Simulation summary

YIn2AlO6 (R3), neutral In-on-Y antisite, 40-atom cell
functional: HSE06@PBE
theoretical largest gap near EF: 3.904 eV
theoretical energy of the lowest unoccupied state relative to the highest occupied state: 3.904 eV

Al6Te3Se2S, sheet
functional: HSEsol
theoretical electronic band gap: 2.14 eV